According to M06-2X, Fe substituting for Sc in Sc4C3 (I-43d) (1 in 16) (remark: doubtful: the moment doesn't fit the electron count, so bands are partly filled on this k-mesh) has a computed widest gap near the Fermi level of 0.989 eV, a computed gap between filled and empty levels of 0.000 eV, a net spin moment of the cell of 3.25 μB and a largest spin moment on one atom of 3.165 μB.
At the DFT-PBEsol level, Y2PtZn5 (P21/m) shows a density of states within about 0.4 eV of the Fermi level of 0.488 states/eV per atom.
At the SOGGA level, a (11-20) slab of trigonal AsPSb2Zr4 (P-3m1, No. 164) (thickness t = 7.7 Å) (remark: doubtful: it includes the strain energy of another functional's geometry) shows a surface energy of 1.73 J/m2.
According to DFT-PBEsol, a (11-20) slab of rhombohedral RbAu3Si (rubidium gold silicide) (R3m, No. 160) (thickness t = 17.0 Å) has a surface energy of 0.59 J/m2.
At the WC level, orthorhombic Ag2BiAlS4 (silver bismuth aluminum sulfide) (Pmn21, No. 31) shows a computed widest gap near the Fermi level of 1.065 eV and a computed gap between filled and empty levels of 1.065 eV.
According to PET-OMat-S (machine-learned potential), ScRh4Ga3 (R-3m) has a volume of 14.6 Å³/atom.
According to r²SCAN+SOC, Sb substituting for Bi in a sheet of MgZnBi (1 in 8) (remark: doubtful) has a work function of 4.02 eV.
At the DFT-r2SCAN level, tetragonal intermetallic Ag2In2Sn (P4/mbm, No. 127) shows a volume of 22.5 Å³/atom.